Simulation summary

compound & symmetry & system & theory & result \\
\hline
orthorhombic CaGd$_2$O$_4$ & Pnma, #62 & - & DFT-r2SCAN & average on-site force constant of Ca 97 N/m; average on-site force constant of Gd 241 N/m; average on-site force constant of O 136 N/m \\
tetragonal ScGeTaO$_6$ & P4$_2$nm, #102 & - & DFT-r2SCAN & largest squared electromechanical coupling factor for thickness-shear vibration 2.0 %; largest effective transverse piezoelectric coefficient of a clamped film 0.78 C/m²; energy-harvesting figure of merit FOM_max 2.8 GPa \\
orthorhombic BaSrSi$_4$ & Pnma, #62 & T/K = 300 & DFT-r2SCAN & κ$_L$ along a in a single 100 nm grain 0.74 W m-1 K-1; b-axis lattice thermal conductivity of a single 100 nm grain 0.95 W m-1 K-1; lattice thermal conductivity along the c axis within a single 100 nm grain 0.71 W m-1 K-1 \\
orthorhombic ZnSiN$_2$ & Pna2$_1$, #33 & - & DFT-r2SCAN & frequency of the most intense Raman mode 648 cm⁻¹; area % of the strongest Raman peak 19; Raman scattering efficiency S of the strongest mode 8.1 ×10⁻⁹ per cm per sr; Raman scattering efficiency integrated over the whole spectrum 44 ×10⁻⁹ per cm per sr; isotropic average of the electronic dielectric tensor 4.80 \\